Within r2SCAN+rVV10, tetragonal (P42/nmc) HfO2 with Sn on 6.25% of the cation sites and uncompensated vacancies on 1.56% of the O sites (stress-free, one quasi-random Hf30Sn2O63 cell) (remark: the tetragonal cell is distorted, and is tetragonal only on average) is found to have a Z*(Sn), mean of 3.79 e, a Z*(Hf), mean of 5.24 e and a Z*(O), mean of -2.62 e.
Within r2SCAN+rVV10, m-phase ZrO2 (P21/c) with a tin content of 12.5% of all cations (fully relaxed, single Zr28Sn4O64 SQS) is found to have a Z*(Sn), mean of 4.59 e, a Z*(Zr), mean of 5.27 e and a Z*(O), mean of -2.59 e.
tetragonal ZrO2 (P42/nmc) with cation sites 3.12% occupied by Sn and O sites 3.12% vacant, uncompensated (fully relaxed, single Zr31SnO62 SQS) was studied in r2SCAN+rVV10, where its Z*(Sn), mean equals 1.81 e, its Z*(Zr), mean equals 5.47 e and its Z*(O), mean equals -2.76 e.
polar orthorhombic (Pca21) ZrO2 with Sn on 6.25% of the cation sites and uncompensated vacancies on 1.56% of the O sites (stress-free, one quasi-random Zr30Sn2O63 cell) was studied in r2SCAN+rVV10, where its Z*(Sn), mean equals 4.05 e, its Z*(Zr), mean equals 5.38 e and its Z*(O), mean equals -2.69 e.